At the DFT-r2SCAN level, an O atom (bonded to 1 In, 1 Ga and 1 Zn at 1.82 to 2.11 Å) in low-density a-InGaZnO₄ (ρ = 4.75 g/cm³) (non-defective cell, melt-quench realization 2) (remark: such values missed their lab check; a learned potential made the glass) shows an electric quadrupole coupling constant C_Q of the O-17 nucleus of 5.57 MHz and a ηQ of 0.62.